DFT results

DFT (r2SCAN) gives Ca6Au3N in P21/c a formation energy of -0.77 eV/atom.
r2SCAN+rVV10 predicts that monoclinic ZrIn3Cl7 in Cm has a formation energy of -1.53 eV/atom.
DFT (r2SCAN) predicts that orthorhombic FeMn in Pmmn has a formation energy of 0.05 eV/atom.
r2SCAN+rVV10 gives rhombohedral Sr3P in R-3m a formation energy of -0.74 eV/atom.
DFT (r2SCAN) predicts that tetragonal Mg2NaKP2 in P4mm has a formation energy of -0.77 eV/atom.
DFT (r2SCAN) gives monoclinic TcLaSrN4 in P21/m a formation energy of -0.97 eV/atom.
r2SCAN+rVV10 predicts that rhombohedral AgRb3Se2 in R-3c has a formation energy of -1.03 eV/atom.
DFT (r2SCAN) predicts that monoclinic GaZn3Pt6 in P21/m has a formation energy of -0.53 eV/atom.
r2SCAN+rVV10 predicts that tetragonal CdHg2MgTe4 in I-42m has a formation energy of -0.46 eV/atom.
r2SCAN+U gives triclinic Na2Cu7O14Se4Cl4 in P-1 a formation energy of -1.04 eV/atom.
r2SCAN+rVV10 gives monoclinic MgLuRbTe3 in P21/m a formation energy of -1.36 eV/atom.
DFT (r2SCAN) predicts that hexagonal Pd6Ba2As3 in P-62m has a formation energy of -0.72 eV/atom.
DFT (r2SCAN) predicts that cubic Rh7Y4Sb6 in Im-3m has a formation energy of -0.96 eV/atom.
DFT (r2SCAN) gives rhombohedral Sn2Mn3 in R-3m a formation energy of -0.05 eV/atom.
r2SCAN+rVV10 gives tetragonal NbOF3 in P42/mnm a formation energy of -3.23 eV/atom.
DFT (r2SCAN) gives Y4PtAg3 in P4/mmm a formation energy of -0.57 eV/atom.